Relaxed structures from a DFT study of the aqueous equilibrium [Zr(OH)2(H2O)6]²⁺ + C6H6O ⇌ [Zr(C6H5O)(OH)(H2O)6]²⁺ + H2O; ligand, in any protonation state: phenolate

They can include metastable forms and fragments. Learned potentials proposed many of the starting structures.

A dissolved species (6 C, 18 H, 8 O and 1 Zr atoms, charge +2, singlet), relaxed in B3LYP-D4 in a continuum of water:
33
pbc="F F F"
Zr -0.929 0.619 0.906
O 0.344 0.662 -0.638
C 1.313 -0.024 -1.27
C 2.651 0.077 -0.843
C 3.649 -0.647 -1.501
C 3.333 -1.477 -2.584
C 2.003 -1.574 -3.009
C 0.995 -0.855 -2.36
H 2.892 0.728 0
H 4.685 -0.561 -1.162
H 4.118 -2.041 -3.094
H 1.745 -2.215 -3.856
H -0.044 -0.919 -2.694
O -1.544 2.449 -0.403
O 0.848 -0.354 2.021
O -0.156 2.032 2.088
O -2.749 -0.029 -0.331
O -1.771 -0.583 2.664
O -0.792 -1.689 0.296
O -2.891 1.686 1.729
H -1.964 3.19 0.063
H -0.806 2.819 -0.914
H 1.423 -0.955 1.517
H 1.431 0.316 2.415
H -0.549 2.915 2.15
H -2.645 -0.874 -0.799
H -3.135 0.605 -0.959
H -2.715 -0.81 2.692
H -1.284 -1.348 3.011
H -0.723 -2.373 0.981
H -0.135 -1.926 -0.383
H -2.857 1.925 2.67
H -3.739 1.231 1.598

A dissolved species (6 C, 16 H, 7 O and 1 Zr atoms, charge +2, singlet), relaxed in B3LYP-D4 in a continuum of water:
30
pbc="F F F"
Zr 0.024 -0.174 1.473
O -0.448 -0.844 -0.323
C -0.512 -0.696 -1.667
C -1.022 -1.738 -2.458
C -1.09 -1.583 -3.845
C -0.656 -0.398 -4.453
C -0.148 0.637 -3.659
C -0.073 0.495 -2.271
H -1.359 -2.658 -1.976
H -1.488 -2.397 -4.456
H -0.712 -0.283 -5.538
H 0.195 1.566 -4.123
H 0.322 1.296 -1.641
O -0.809 1.051 3.398
O 1.633 -0.161 3.306
O 2.051 -0.779 0.642
O -0.61 -1.761 2.413
O 1.034 1.877 1.214
O -1.801 1.084 0.956
H -0.651 -2.027 3.345
H 2.157 -0.829 -0.323
H -2.044 1.189 0.021
H -1.709 0.816 3.679
H 1.974 -1.035 3.556
H 0.662 2.654 1.664
H 2.891 -0.454 1.007
H -0.236 0.865 4.162
H 2.413 0.41 3.207
H -1.991 1.928 1.398
H 2 1.946 1.292

A dissolved species (6 C, 14 H, 6 O and 1 Zr atoms, charge +2, singlet), relaxed in B3LYP-D4 in a continuum of water:
27
pbc="F F F"
Zr -1.757 -0.218 0.215
O 0.118 -0.702 0.406
C 1.446 -0.6 0.189
C 2.343 -1.169 1.106
C 3.718 -1.063 0.886
C 4.209 -0.395 -0.244
C 3.309 0.169 -1.156
C 1.931 0.072 -0.946
H 1.95 -1.688 1.984
H 4.413 -1.506 1.604
H 5.285 -0.316 -0.411
H 3.682 0.691 -2.041
H 1.223 0.511 -1.652
O -1.556 -0.62 -1.957
O -1.024 1.895 -0.115
O -3.647 0.774 -0.488
O -2.064 0.598 2.253
O -2.725 -1.797 0.724
H -2.209 -0.32 -2.611
H -0.685 -0.629 -2.389
H -0.118 2.079 -0.413
H -1.571 2.663 -0.345
H -3.723 1.685 -0.818
H -4.524 0.5 -0.172
H -2.776 0.285 2.835
H -1.876 1.524 2.483
H -3.37 -2.424 1.072

A dissolved species (6 C, 16 H, 7 O and 1 Zr atoms, charge +2, singlet), relaxed in B3LYP-D4 in a continuum of water:
30
pbc="F F F"
Zr -1.071 -0.694 -1.374
O -0.27 -0.314 1.006
C 0.975 0.188 1.345
C 1.1 1.443 1.946
C 2.376 1.922 2.262
C 3.511 1.157 1.973
C 3.365 -0.098 1.37
C 2.097 -0.592 1.054
H 0.205 2.032 2.164
H 2.478 2.901 2.736
H 4.505 1.536 2.221
H 4.247 -0.704 1.144
H 1.969 -1.57 0.588
O -1.243 1.581 -0.873
O -2.447 0.342 -2.821
O -0.644 -2.591 -0.25
O -1.338 -2.088 -2.747
O -2.977 -0.755 -0.122
O 0.73 -0.154 -1.904
H -0.972 0.198 1.443
H -1.923 1.838 -0.228
H -0.417 1.995 -0.569
H -3.1 -0.148 -3.348
H -2.804 1.23 -2.652
H -1.006 -3.445 -0.54
H -0.578 -2.597 0.719
H -1.582 -1.996 -3.68
H -3.571 0.014 -0.09
H -2.961 -1.132 0.774
H 1.348 0.498 -1.542

A dissolved species with 12 outer waters (6 C, 42 H, 20 O and 1 Zr atoms, charge +2, singlet), relaxed in B3LYP-D4 in a continuum of water:
69
pbc="F F F"
Zr 0.011 0.397 -0.371
O 1.025 0.576 -2.109
C 2.036 0.047 -2.818
C 3.368 0.393 -2.525
C 4.417 -0.182 -3.247
C 4.158 -1.101 -4.273
C 2.831 -1.427 -4.578
C 1.774 -0.859 -3.862
H 3.566 1.104 -1.721
H 5.448 0.09 -3.004
H 4.981 -1.55 -4.833
H 2.614 -2.135 -5.383
H 0.74 -1.116 -4.094
O -0.864 2.263 -1.544
O 2.003 -0.388 0.436
O 0.896 1.955 0.651
O -1.872 -0.358 -1.307
O -0.453 -1.052 1.325
O 0.279 -1.905 -1.123
O -1.761 1.299 0.801
H -0.928 3.074 -0.986
H -0.248 2.477 -2.263
H 2.443 -1.148 -0.01
H 2.7 0.298 0.585
H 0.48 2.833 0.555
H -1.819 -0.969 -2.092
H -2.672 0.228 -1.438
H -1.388 -1.111 1.576
H 0.048 -0.944 2.186
H -0.101 -2.46 -0.422
H 1.208 -2.224 -1.221
H -1.643 1.963 1.521
H -2.646 0.879 0.939
O -4.12 1.045 -1.544
H -4.379 0.907 -0.605
H -3.963 1.998 -1.628
O 0.938 1.966 3.333
H 1.72 2.443 3.65
H 1.017 1.935 2.338
O -2.354 -3.502 2.47
H -2.169 -2.826 3.169
H -1.494 -3.905 2.279
O 2.926 -2.529 -1.001
H 3.536 -2.321 -1.728
H 3.238 -3.363 -0.617
O -4.237 0.209 1.075
H -4.082 -0.76 0.914
H -4.787 0.283 1.869
O 0.647 -0.679 3.697
H 1.469 -1.133 3.937
H 0.85 0.294 3.684
O -1.426 3.214 2.729
H -2.094 3.334 3.42
H -0.614 2.872 3.172
O -1.536 -2.157 -3.264
H -2.154 -2.896 -3.154
H -0.752 -2.399 -2.731
O -1.875 -1.611 4.417
H -0.982 -1.237 4.244
H -2.482 -0.86 4.328
O -3.47 -2.248 0.305
H -2.769 -1.813 -0.216
H -3.012 -2.715 1.047
O 3.567 1.816 0.814
H 2.622 2.114 0.77
H 3.828 1.943 1.738
O -0.756 4.293 0.286
H -0.397 5.192 0.25
H -1.08 4.15 1.202

A dissolved species with 12 outer waters (6 C, 42 H, 20 O and 1 Zr atoms, charge +2, singlet), relaxed in B3LYP-D4 in a continuum of water:
69
pbc="F F F"
Zr 0.3 0.384 0.201
O 1.514 0.66 -1.419
C 2.609 0.085 -1.942
C 3.894 0.511 -1.557
C 5.027 -0.117 -2.077
C 4.905 -1.177 -2.986
C 3.63 -1.589 -3.386
C 2.487 -0.962 -2.878
H 3.986 1.329 -0.84
H 6.019 0.222 -1.764
H 5.796 -1.668 -3.385
H 3.518 -2.404 -4.107
H 1.491 -1.266 -3.211
O -0.429 2.358 -1.007
O 2.249 -0.351 1.14
O 1.025 1.91 1.378
O -1.359 -0.278 -1.138
O -0.277 -0.983 1.905
O 0.62 -1.84 -0.492
O -1.632 1.222 1.11
H -0.538 3.13 -0.397
H 0.29 2.59 -1.618
H 2.774 -1.108 0.781
H 2.894 0.347 1.402
H 0.596 2.783 1.298
H -1.708 -1.211 -1.178
H -2.004 0.325 -1.568
H -1.183 -1.423 1.806
H 0.348 -1.717 2.069
H 0.863 -2.498 0.206
H 1.247 -1.971 -1.223
H -1.628 1.832 1.885
H -2.515 0.774 1.102
O -0.619 4.257 0.926
H -1.034 4.035 1.79
H -0.2 5.123 1.028
O -4.989 0.469 -1.346
H -4.255 1.012 -1.72
H -5.801 0.976 -1.497
O -1.565 3.005 3.184
H -0.829 2.591 3.702
H -2.316 3.102 3.789
O -2.586 -2.188 1.568
H -3.224 -1.441 1.498
H -2.521 -2.519 0.644
O 3.718 -2.513 0.339
H 4.644 -2.464 0.622
H 3.752 -2.588 -0.629
O -4.09 0.081 1.182
H -4.518 0.229 0.301
H -4.68 0.475 1.842
O 3.651 1.903 1.847
H 2.692 2.131 1.722
H 3.801 1.962 2.802
O -2.785 1.772 -2.328
H -2.649 1.795 -3.287
H -1.999 2.211 -1.932
O 1.38 -3.307 1.642
H 1.145 -4.242 1.742
H 2.319 -3.285 1.363
O 0.673 1.718 4.066
H 0.473 0.804 4.319
H 0.872 1.676 3.095
O -2.454 -2.699 -1.166
H -2.012 -3.418 -1.642
H -3.352 -2.59 -1.581
O -4.865 -2.143 -2.228
H -5.604 -2.624 -1.827
H -4.98 -1.205 -1.94

A dissolved species with 12 outer waters (6 C, 38 H, 18 O and 1 Zr atoms, charge +2, singlet), relaxed in B3LYP-D4 in a continuum of water:
63
pbc="F F F"
Zr 0.174 -1.338 0.47
O 2.097 -1.752 0.676
C 3.367 -1.338 0.521
C 4.186 -1.145 1.649
C 5.498 -0.685 1.486
C 6.004 -0.416 0.209
C 5.187 -0.615 -0.91
C 3.875 -1.073 -0.762
H 3.781 -1.355 2.642
H 6.126 -0.536 2.368
H 7.029 -0.056 0.087
H 5.572 -0.409 -1.912
H 3.23 -1.224 -1.63
O 0.195 -1.756 -1.701
O 0.855 0.755 -0.099
O -1.817 -0.357 0.032
O -0.075 -0.606 2.493
O -0.757 -3.012 0.815
H -0.717 -1.959 -2.051
H 0.571 -1.021 -2.271
H 1.633 1.143 0.381
H 0.136 1.448 -0.113
H -1.825 0.638 0.019
H -2.599 -0.676 0.565
H -0.928 -0.812 2.992
H 0.29 0.27 2.811
H -1.633 -3.383 0.57
O -2.418 -2.048 -2.223
H -2.708 -1.669 -3.089
H -2.485 -1.311 -1.585
O -2.965 -0.732 -4.575
H -2.545 0.086 -4.222
H -3.89 -0.495 -4.736
O 0.919 1.738 3.229
H 1.706 1.846 2.642
H 1.25 1.801 4.138
O -1.098 3.442 2.394
H -1.86 3.326 2.982
H -0.39 2.869 2.771
O -3.815 -1.49 1.382
H -4.718 -1.146 1.301
H -3.796 -2.346 0.886
O 1.117 0.408 -2.941
H 0.232 0.781 -3.164
H 1.283 0.75 -2.041
O -2.317 -1.268 3.673
H -2.945 -1.36 2.918
H -2.7 -0.586 4.246
O -1.542 1.197 -3.187
H -1.688 2.154 -3.009
H -1.733 0.772 -2.335
O -1.327 2.258 -0.027
H -1.33 2.759 0.829
H -1.55 2.883 -0.752
O 2.889 1.81 1.342
H 3.328 2.622 1.044
H 3.596 1.152 1.468
O -3.274 -3.666 -0.157
H -3.727 -4.511 -0.295
H -3.117 -3.276 -1.047
O -1.878 3.802 -2.287
H -1.221 4.475 -2.53
H -2.738 4.242 -2.378

A dissolved species with 12 outer waters (6 C, 38 H, 18 O and 1 Zr atoms, charge +2, singlet), relaxed in B3LYP-D4 in a continuum of water:
63
pbc="F F F"
Zr -0.469 -0.547 -0.742
O 1.238 -1.186 0.043
C 2.417 -0.798 0.588
C 2.503 -0.572 1.97
C 3.712 -0.142 2.523
C 4.834 0.062 1.709
C 4.742 -0.181 0.333
C 3.539 -0.614 -0.233
H 1.619 -0.726 2.591
H 3.776 0.041 3.599
H 5.775 0.403 2.146
H 5.614 -0.03 -0.309
H 3.451 -0.799 -1.305
O -0.012 -1.467 -2.684
O 0.586 1.394 -1.078
O -1.995 0.633 -1.804
O -1.025 0.304 1.228
O -1.86 -1.922 -0.37
H -0.83 -1.914 -3.04
H 0.71 -2.174 -2.683
H 1.343 1.735 -0.535
H 0.02 2.183 -1.313
H -1.917 1.63 -1.818
H -2.926 0.373 -1.537
H -1.072 -0.387 1.964
H -0.502 1.085 1.578
H -1.764 -2.65 0.288
O -1.099 -1.56 3.065
H -1.152 -2.421 2.584
H -1.889 -1.531 3.626
O -2.407 -2.637 -3.034
H -2.408 -3.585 -3.236
H -2.416 -2.578 -2.052
O -1.996 3.77 0.959
H -1.195 3.416 1.403
H -2.671 3.074 1.107
O 1.176 -3.974 0.09
H 1.932 -4.312 0.595
H 1.228 -2.995 0.168
O 0.243 2.464 2.088
H 0.438 2.509 3.036
H 1.108 2.555 1.623
O 2.467 2.573 0.487
H 2.772 3.434 0.16
H 3.272 2.082 0.721
O -1.359 5.159 -3.464
H -2.206 5.63 -3.514
H -0.703 5.856 -3.302
O -3.596 1.433 1.287
H -3.987 1.332 2.168
H -2.724 0.979 1.336
O -4.21 -0.382 -0.756
H -4.207 0.226 0.016
H -3.587 -1.096 -0.497
O 1.812 -3.357 -2.573
H 1.633 -3.762 -1.694
H 1.664 -4.063 -3.22
O -1.308 3.162 -1.59
H -1.341 3.906 -2.237
H -1.593 3.504 -0.701
O -1.198 -3.823 1.492
H -1.653 -4.653 1.697
H -0.345 -4.066 1.057
